Crystal	Space group	System	Method	Remark	Result
nitrogen-containing SiO₂ on the ±(0001) surfaces of 4H-SiC	-	C atom (bonded to 4 Si at 1.81 to 1.98 Å; 2.8 Å from the defect's centre; 1.3 Å into the 4H-SiC from the interface at the Si face (0001) of 4H-SiC) at interstitial H (charge +1; 1.5 Å into the amorphous SiO2 from the interface at the Si face (0001) of 4H-SiC) in a stack	HSE06 ΔSCF	atoms' shifts narrowly missed their lab check; one small model of the interface; includes a wider rearrangement of the stack; atoms move off their sites	ΔBE (C 1s, same atom, with defect minus without) 2.43 eV
6-layer WSe₂ film with AbA CaC AbA CaC AbA BcB layer stacking	-	anion positions in capital letters, lowest atomic plane first	HSE06 on r2SCAN+rVV10 geometries	not checked against measurements	vacuum-aligned VBM at Γ (upper-side vacuum) -5.288 eV; layer-projected weight of the valence band maximum (VBM) on layer 1 from the bottom 2 %; layer-projected weight of the valence band maximum (VBM) on layer 2 from the bottom 13 %; layer-projected weight of the valence band maximum (VBM) on layer 3 from the bottom 27 %; layer-projected weight of the valence band maximum (VBM) on layer 4 from the bottom 29 %; layer-projected weight of the valence band maximum (VBM) on layer 5 from the bottom 22 %
VN	P-6m2	Mg migration by the vacancy mechanism, on V's site, paired with a vacancy of V	RPBE on r2SCAN geometries	not checked against measurements; a structure wasn't relaxed in its final electronic state; activation energies built on it missed their lab check	in-plane migration barrier, (001) plane 2.48 eV; upper bound on the migration barrier for three-dimensional diffusion 2.91 eV; peak energy of the highest impurity–vacancy exchange step, measured from the most strongly bound impurity–vacancy pair 0.96 eV
a-In-Zn-O (cation ratio In:Zn = 1:3)	-	O atom (bonded to 1 In and 3 Zn; 3.18 Å from the defect) at an O vacancy holding one H (charge -1; as H on metal; the missing O was bonded to 1 In and 3 Zn; nearest metals Zn at 1.9 Å, Zn at 2.0 Å, Zn at 2.1 Å, In at 2.2 Å and Zn at 3.1 Å)	r²SCAN	not checked against measurements; a learned potential made the glass; it may ionize in a larger cell; metals trap two of the electrons, and in HSE06 such forms are almost never as stable as charge +1; without the cell's charged background, about 0.2 eV higher per unit of positive charge; with the core hole its sign may differ	initial-state oxygen 1s core-electron binding energy minus its mean value in the film without defects 0.34 eV; defect-induced initial-state shift in the O 1s binding energy of the same atom 0.26 eV